Calculated properties

1. CoH(CO)⁺ → CoH⁺ + CO (gas phase): ωB97M-V//ωB97X-D3(BJ) (remark: not checked against measurements; a ground state's spin is unsure) energy of dissociation at 0 K 1.17 eV
2. gas-phase dissociation PH2(NHMe)⁺ → PH(NHMe) + H⁺: ωB97M-V//ωB97X-D3(BJ) (remark: not checked against measurements) energy of dissociation at 0 K 8.44 eV